Calculated properties

Pd4Ag2ZnCd (P4/mmm) by PBEsol -> volume 15 Å³ per atom
Ru2RhNi2Ga5 (R-3m), -0.5% uniaxial strain along [0001] by PBEsol -> density of electronic states g(E) within roughly 0.2 eV on either side of the Fermi level 0.419 states/eV per atom, strain energy per atom 0.283 meV atom⁻¹, uniaxial stress (+ tensile, − compressive) -1.214 GPa
RuCoAg2Al6 (P3m1), -2.4% biaxial strain in the (10-10) plane by HSEsol+SOC -> density of electronic states g(E) within roughly 0.2 eV on either side of the Fermi level 0.271 states/eV per atom, strain energy per atom 14.99 meV atom⁻¹, mean in-plane normal stress in the tension-positive convention -6.538 GPa
Ru2PtGa3 (P4/mmm) by HSE06 (remark: doubtful: it includes the strain energy of another functional's geometry) -> E_form -0.6 eV/atom